Crystal  Symmetry  Case  Method  Remark  E_form [eV]
Ti5GeSi2  Ama2, no. 40  neutral silicon interstitial, 32-atom supercell, elemental reference states  optB88-vdW  doubtful: it includes the strain energy of another functional's geometry  -0.19
Sc3ZrSn2N2  P3m1  neutral N vacancy (next to 3 Sc and 3 Zr), 32-atom cell, from the pure elements  r²SCAN+SOC  doubtful: it includes the strain energy of another functional's geometry  4.70
Cr4MoHf  F-43m, no. 216  neutral chromium-site vacancy, 24-atom supercell, elemental reference states  PBEsol  -  2.59
In3AgAu12  Amm2, no. 38  neutral antisite silver on the indium sublattice (site 1 of 2), 32-atom supercell, elemental reference states  PBEsol  -  0.41
Ga5In2PAs6  R3m, no. 160  neutral indium-site vacancy (site 2 of 2), 42-atom supercell, elemental reference states  r²SCAN+D3(BJ)-ATM  doubtful: it includes the strain energy of another functional's geometry  2.98
Ga6InP2As5  Imm2, no. 44  neutral interstitial copper, 28-atom supercell, elemental reference states  PBEsol  -  1.81
Ca8Sb5Te  I-4, no. 82  neutral antimony-site vacancy (site 1 of 2), 28-atom supercell, elemental reference states  PET-OMat-S (machine-learned potential)  -  1.63
Pd4PtNb  Cmmm, no. 65  neutral antisite platinum on the niobium sublattice, 36-atom supercell, elemental reference states  r2SCAN  -  1.58
CoTi6Se2  P31m, no. 157  neutral titanium-site vacancy (11-fold site), 27-atom supercell, elemental reference states  r2SCAN  -  1.73
GaInTe3  P1, no. 1  neutral antisite gallium on the indium sublattice, 30-atom supercell, elemental reference states  HSE06  doubtful: it includes the strain energy of another functional's geometry  0.06
Al2CuNi  Cm, no. 8  neutral antisite nickel on the aluminum sublattice (next to 9 Al and 3 Ni), 36-atom supercell, elemental reference states  r²SCAN+rVV10  -  -0.32
RhIr  Pmmn, no. 59  neutral rhodium-site vacancy, iridium-rich, 32 atoms/cell  r²SCAN+SOC  doubtful: it includes the strain energy of another functional's geometry  1.66
WPt9In2  P4/mmm  neutral Pt vacancy (site 2 of 4), 24-atom cell, from the pure elements  MACE-MPA-0 (machine-learned potential)  -  0.78
Al5CuRh6  C2/m, no. 12  neutral antisite copper on the rhodium sublattice (next to 6 Al and 2 Cu), 36-atom supercell, elemental reference states  LDA  doubtful: it includes the strain energy of another functional's geometry  1.31
SrSc2O4  Cmcm  neutral Sc vacancy, 42-atom cell, from the pure elements  LDA  doubtful: it includes the strain energy of another functional's geometry  13.71
Cu4Au2Pt  I4/mmm, no. 139  neutral copper interstitial, 28-atom supercell, elemental reference states  LDA  doubtful: it includes the strain energy of another functional's geometry  -1.01
Pd4Zr2HfAs4  P1, no. 1  neutral antisite palladium on the zirconium sublattice (5-fold site), 33-atom supercell, elemental reference states  PET-OMat-S (machine-learned potential)  -  2.16
TaVO4  I-4m2, no. 119  neutral tantalum-site vacancy, 30-atom supercell, elemental reference states  r2SCAN  -  5.68
CuNaRbAs  P21/m, no. 11  neutral interstitial xenon, 32-atom supercell, elemental reference states  r²SCAN+SOC  doubtful: it includes the strain energy of another functional's geometry  2.09
Co2FeS4  I41/amd, no. 141  neutral cobalt-site vacancy, 28-atom supercell, elemental reference states  HSE06  doubtful: it includes the strain energy of another functional's geometry  1.15
Al4Co2Fe  I4/mmm, no. 139  neutral interstitial xenon, 28-atom supercell, elemental reference states  PET-OMat-S (machine-learned potential)  -  6.46
Ga6PSb5  P3m1  neutral Sb vacancy (site 1 of 5), 36-atom cell, from the pure elements  MACE-MPA-0+D3(BJ) (machine-learned potential)  -  2.19
Ga4ZnBa2Ge3  P-4m2, no. 115  neutral antisite germanium on the gallium sublattice (site 3 of 3), 30-atom supercell, elemental reference states  PBEsol  -  0.21
WHfN  P3m1, no. 156  neutral antisite tungsten on the hafnium sublattice, 27-atom supercell, elemental reference states  r²SCAN+SOC  -  2.40
Cd4Mg2S3Se3  P3m1, no. 156  neutral selenium-site vacancy (next to 3 Cd and 1 Mg), 48-atom supercell, elemental reference states  r²SCAN+rVV10  doubtful: it includes the strain energy of another functional's geometry  3.21
Bi5Sn2Ba4  P-1, no. 2  neutral interstitial oxygen, 33-atom supercell, elemental reference states  PBEsol  -  -3.13
Sr2AuIn6  P-3  neutral In vacancy, 27-atom cell, from the pure elements  HSE06  doubtful: it includes the strain energy of another functional's geometry  0.82
Al7Ni5Rh2  P2/m, no. 10  neutral antisite aluminum on the nickel sublattice (site 2 of 3), 28-atom supercell, elemental reference states  HSE06  doubtful: it includes the strain energy of another functional's geometry  1.61
Sn3Y10Te3  P-62m, no. 189  neutral tellurium interstitial, 32-atom supercell, elemental reference states  PBEsol  -  -2.18
PtHfSe2Te2  -  neutral antisite platinum on the hafnium sublattice in a sheet, 36-atom supercell, elemental reference states  LDA  doubtful: it includes the strain energy of another functional's geometry  2.10
ordered Mg0.375Cd0.5Zn0.125O  Pmm2, no. 25  neutral magnesium-site vacancy (site 2 of 2), 32-atom supercell, elemental reference states  r²SCAN+D3(BJ)-ATM  doubtful: it includes the strain energy of another functional's geometry  7.89
Zn2Cd5S6Se  R3m, no. 160  neutral antisite cadmium on the zinc sublattice (next to 4 S), 42-atom supercell, elemental reference states  PBEsol  -  0.10